{"formula": "amorphous In-Ga oxide (In:Ga = 1:1)", "case": "Ga atom (bonded to 5 O; 3.19 Å from the defect) at an O vacancy holding two H (charge 0; as two H on metals; the missing O was bonded to 2 In and 1 Ga; nearest metals Ga at 1.9 Å, In at 2.1 Å, In at 2.2 Å, Ga at 3.6 Å and In at 3.7 Å)", "xc": "r²SCAN", "remark": "not checked against measurements; a learned potential made the glass; with the core hole its sign may differ", "initial-state chemical shift of the Ga 1s binding energy from its mean in the defect-free film [eV]": -0.39, "initial-state chemical shift of the Ga 1s XPS binding energy from the same atom's defect-free value [eV]": -0.09}
{"formula": "amorphous InGaZnO4 with a low mass density of 5.53 g cm⁻³", "case": "Ga atom (with a share of the trapped electrons; neighbours O at 1.86, 1.91 and 1.91 Å; nearest metal Zn at 2.49 Å; 1.87 Å from the defect) at an O vacancy (charge 0; the missing O was bonded to 1 Ga and 2 Zn; nearest metals Zn at 1.7 Å, Ga at 1.9 Å, Zn at 2.5 Å, Zn at 3.3 Å and Ga at 3.8 Å)", "xc": "r²SCAN", "remark": "not checked against measurements; a learned potential made the glass; it may ionize in a larger cell; with the core hole its sign may differ", "initial-state chemical shift of the Ga 1s binding energy from its mean in the defect-free film [eV]": -0.61, "initial-state chemical shift of the Ga 1s XPS binding energy from the same atom's defect-free value [eV]": 0.06}
{"formula": "a-Ga2O3", "case": "Ga atom (bonded to 5 O; 2.50 Å from the defect) at interstitial H (charge +1; as a hydroxyl; nearest metals Ga at 2.5 Å, Ga at 2.6 Å, Ga at 2.6 Å, Ga at 3.2 Å and Ga at 3.3 Å)", "xc": "r²SCAN", "remark": "not checked against measurements; a learned potential made the glass; without the cell's charged background, about 0.2 eV higher per unit of positive charge; with the core hole its sign may differ", "initial-state chemical shift of the Ga 1s binding energy from its mean in the defect-free film [eV]": 0.05, "initial-state chemical shift of the Ga 1s XPS binding energy from the same atom's defect-free value [eV]": 0.16}
{"formula": "amorphous In-Ga-Zn oxide (In:Ga:Zn = 1:3:2)", "case": "Ga atom (bonded to 5 O; 3.83 Å from the defect) at interstitial H (charge -1; as H on metal; nearest metals Zn at 1.7 Å, Zn at 1.7 Å, Zn at 2.4 Å, Zn at 3.1 Å and In at 3.1 Å)", "xc": "r²SCAN", "remark": "not checked against measurements; a learned potential made the glass; usually not the lowest form at this charge; without the cell's charged background, about 0.2 eV higher per unit of positive charge; with the core hole its sign may differ", "initial-state chemical shift of the Ga 1s binding energy from its mean in the defect-free film [eV]": -0.15, "initial-state chemical shift of the Ga 1s XPS binding energy from the same atom's defect-free value [eV]": -0.12}